PBE0-D3(BJ)//ωB97X-D3(BJ) predicts that the gas-phase DEA reaction HfF$_{2}$Cl$_{2}$ + e⁻ → HfF$_{2}$Cl⁻ + Cl (remark: not checked against measurements) has a minimum energy thermochemically required for the reaction at 0 K of 4.05 eV.
r2SCAN-D4//ωB97X-D3(BJ) gives the gas-phase dissociative electron attachment e⁻ + SnMe3(vinyl) → SnMe2(vinyl)⁻ + CH3 (remark: not checked against measurements) a minimum energy thermochemically required for the reaction at 0 K of 1.02 eV.
ωB97M-V//ωB97X-D3(BJ) gives the gas-phase dissociative electron attachment e⁻ + VEtCl3 → VEtCl2⁻ (rearranged) + Cl (remark: not checked against measurements) a minimum energy thermochemically required for the reaction at 0 K of 1.09 eV.
B2GP-PLYP-D3(BJ)//ωB97X-D3(BJ) gives the gas-phase ion-pair formation e⁻ + Hf(NMe2)(OH)2 → Hf(OH)2⁺ + NMe2⁻ + e⁻ (remark: not checked against measurements) a minimum energy thermochemically required for the reaction at 0 K of 9.92 eV.
PBE0-D3(BJ)//ωB97X-D3(BJ) gives the loss of Cl⁻ from SiOClBr on gas-phase electron attachment to leave neutral SiOBr (remark: not checked against measurements) a minimum energy thermochemically required for the reaction at 0 K of 0.67 eV.
ωB97M-V//ωB97X-D3(BJ) gives the gas-phase dissociative ionization e⁻ + ZnH(NiPr2) → ZnH⁺ + NiPr2 + 2 e⁻ (remark: not checked against measurements) a minimum energy thermochemically required for the reaction at 0 K of 10.91 eV.
B2GP-PLYP-D3(BJ)//ωB97X-D3(BJ) predicts that gas-phase formation of a rearranged OAc⁺ ion via e⁻ + SiCl$_{3}$(OAc) → SiCl$_{3}$ + OAc⁺ + 2e⁻ (remark: not checked against measurements) has a minimum energy thermochemically required for the reaction at 0 K of 12.56 eV.
r2SCAN-D4//ωB97X-D3(BJ) predicts that dissociative electron capture by gaseous C$_{2}$H$_{5}$Br to form the CH$_{2}$Br⁻ anion and neutral CH$_{3}$ (parent molecule: bromoethane) (remark: not checked against measurements) has a minimum energy thermochemically required for the reaction at 0 K of 2.75 eV.
ωB97M-V//ωB97X-D3(BJ) gives the gas-phase dissociative ionization e⁻ + Ge(OEt)4 → Ge(OEt)3 + OEt⁺ (rearranged) + 2 e⁻ (remark: not checked against measurements) a minimum energy thermochemically required for the reaction at 0 K of 10.14 eV.
ωB97M-V//ωB97X-D3(BJ) gives the gas-phase dissociative electron attachment e⁻ + PH2(NHtBu) → PH(NHtBu) + H⁻ (remark: not checked against measurements) a minimum energy thermochemically required for the reaction at 0 K of 2.42 eV.
B2GP-PLYP-D3(BJ)//ωB97X-D3(BJ) predicts that the gas-phase ion-pair formation e⁻ + GeFCl → GeCl⁺ + F⁻ + e⁻ (remark: not checked against measurements) has a minimum energy thermochemically required for the reaction at 0 K of 9.40 eV.
PBE0-D3(BJ)//ωB97X-D3(BJ) predicts that the gas-phase dissociative electron attachment e⁻ + MoCp → Mo⁻ + Cp (remark: not checked against measurements) has a minimum energy thermochemically required for the reaction at 0 K of 1.86 eV.
CCSD(T)//ωB97X-D3(BJ) gives the gas-phase dissociative electron attachment e⁻ + SnH2I → SnH2⁻ + I (remark: not checked against measurements) a minimum energy thermochemically required for the reaction at 0 K of 0.46 eV.
PBE0-D3(BJ)//ωB97X-D3(BJ) predicts that the gas-phase ion-pair formation e⁻ + nBuNH2 → NH2CH2CH2⁺ (rearranged) + C2H5⁻ + e⁻ (parent molecule: butylamine) (remark: not checked against measurements) has a minimum energy thermochemically required for the reaction at 0 K of 9.26 eV.
r2SCAN-D4//ωB97X-D3(BJ) predicts that the gas-phase ion-pair process e⁻ + Os(OH)$_{3}$ → Os(OH)$_{2}$⁺ + OH⁻ + e⁻ (remark: not checked against measurements; includes a large, rough spin-orbit shift; a ground state's spin is unsure) has a minimum energy thermochemically required for the reaction at 0 K of 10.00 eV.
PBE0-D3(BJ)//ωB97X-D3(BJ) gives the gas-phase dissociative electron attachment e⁻ + TaCl2(NH2) → TaCl2 + NH2⁻ (remark: not checked against measurements; a ground state's spin is unsure) a minimum energy thermochemically required for the reaction at 0 K of 3.79 eV.
PBE0-D3(BJ)//ωB97X-D3(BJ) gives the gas-phase dissociative ionization e⁻ + WO(NMe2)2 → W(NMe2)2 + O⁺ + 2 e⁻ (remark: not checked against measurements; a ground state's spin is unsure) a minimum energy thermochemically required for the reaction at 0 K of 21.65 eV.
B2GP-PLYP-D3(BJ)//ωB97X-D3(BJ) gives the electron-induced heterolytic cleavage V(O)H$_{3}$ → VH$_{3}$⁺ + O⁻ with isomerization of the cation in the gas phase (remark: not checked against measurements) a minimum energy thermochemically required for the reaction at 0 K of 12.16 eV.
ωB97M-V//ωB97X-D3(BJ) gives the gas-phase dissociative ionization e⁻ + ZrCl4(SMe2) → ZrCl3(SMe2) + Cl⁺ + 2 e⁻ (remark: not checked against measurements) a minimum energy thermochemically required for the reaction at 0 K of 17.68 eV.
ωB97M-V//ωB97X-D3(BJ) predicts that dissociative electron capture by gaseous RuH(PF$_{3}$)$_{2}$ to form the RuH(PF$_{3}$)⁻ anion and neutral PF$_{3}$ (remark: not checked against measurements; far from the other functionals) has a minimum energy thermochemically required for the reaction at 0 K of 0.17 eV.
r2SCAN-D4//ωB97X-D3(BJ) predicts that the gas-phase ion-pair dissociation e⁻ + SnH$_{3}$(NH$_{2}$) → SnH$_{2}$(NH$_{2}$)⁺ + H⁻ + e⁻ (remark: not checked against measurements) has a minimum energy thermochemically required for the reaction at 0 K of 9.29 eV.
r2SCAN-D4//ωB97X-D3(BJ) gives the loss of Cl⁻ from OsOCl$_{2}$ on gas-phase electron attachment to leave neutral OsOCl (remark: not checked against measurements; includes a large, rough spin-orbit shift) a minimum energy thermochemically required for the reaction at 0 K of 0.26 eV.
CCSD(T)//ωB97X-D3(BJ) gives the gas-phase dissociative ionization e⁻ + InMe2(NH3) → InMe2 + NH3⁺ + 2 e⁻ (remark: not checked against measurements) a minimum energy thermochemically required for the reaction at 0 K of 10.65 eV.
PBE0-D3(BJ)//ωB97X-D3(BJ) gives the gas-phase dissociative electron attachment e⁻ + RhH(PF3)3 → Rh(PF3)3 + H⁻ (remark: not checked against measurements) a minimum energy thermochemically required for the reaction at 0 K of 2.47 eV.
B2GP-PLYP-D3(BJ)//ωB97X-D3(BJ) predicts that the gas-phase ion-pair formation e⁻ + InF3(OMe2) → InF3⁻ + Me2O⁺ + e⁻ (remark: not checked against measurements) has a minimum energy thermochemically required for the reaction at 0 K of 8.57 eV.
PBE0-D3(BJ)//ωB97X-D3(BJ) predicts that the gas-phase DEA reaction RuH$_{2}$Cl$_{2}$ + e⁻ → RuH$_{2}$Cl⁻ + Cl (remark: not checked against measurements) has a minimum energy thermochemically required for the reaction at 0 K of 1.54 eV.
CCSD(T)//ωB97X-D3(BJ) gives the gas-phase DEA reaction TaOCl$_{3}$ + e⁻ → TaCl$_{3}$⁻ + O (remark: not checked against measurements; a large triples correction; a ground state's spin is unsure) a minimum energy thermochemically required for the reaction at 0 K of 6.87 eV.
PBE0-D3(BJ)//ωB97X-D3(BJ) gives the gas-phase ion-pair formation e⁻ + SeH(NH2) → Se(NH2)⁺ + H⁻ + e⁻ (remark: not checked against measurements) a minimum energy thermochemically required for the reaction at 0 K of 10.71 eV.
CCSD(T)//ωB97X-D3(BJ) gives the gas-phase dissociative electron attachment e⁻ + MgCl(NHMe) → Mg(NHMe) + Cl⁻ (remark: not checked against measurements) a minimum energy thermochemically required for the reaction at 0 K of 1.33 eV.
PBE0-D3(BJ)//ωB97X-D3(BJ) gives gas-phase formation of the bare Sb⁺ ion via e⁻ + Sb(SH) → Sb⁺ + SH + 2e⁻ (remark: not checked against measurements; an atom's spin-orbit lowering may be too small) a minimum energy thermochemically required for the reaction at 0 K of 11.18 eV.
B2GP-PLYP-D3(BJ)//ωB97X-D3(BJ) gives the gas-phase EI fragmentation IrO$_{2}$F + e⁻ → [IrO$_{2}$]⁺ + F + 2e⁻ (remark: not checked against measurements) a minimum energy thermochemically required for the reaction at 0 K of 14.34 eV.
ωB97M-V//ωB97X-D3(BJ) gives the gas-phase ion-pair formation e⁻ + tBu-dad → (CH3)3CNCHCHN⁻ + tBu⁺ + e⁻ (parent molecule: 1,4-di-tert-butyl-1,4-diazabutadiene) (remark: not checked against measurements) a minimum energy thermochemically required for the reaction at 0 K of 8.78 eV.